| formula | system | method | remark | reaction energy to the adsorbed products, relative to the separated reactants [eV] | reaction energy from the separated reactants to the separated products [eV] |
|---|---|---|---|---|---|
| amorphous HfO₂ surface with an OH density of 6.7 nm⁻² | reaction O-H* + ZrCp(NMe2)3 → O-Zr(C5H5)(NMe2)2* + HNMe2 (ZrCp(NMe2)3 = (cyclopentadienyl)tris(dimethylamido)zirconium) at a full inhibitor layer of butanethiol (bound by BuSH + OH* → C4H9S* + H2O; 3.3 per nm²), supercell area of 1.19 nm² | rev-vdW-DF2//r2SCAN+rVV10 | not checked against measurements; a surface atom is drawn up, over an unknown barrier; one patch of a glass that a learned potential made | 0.01 | 0.28 |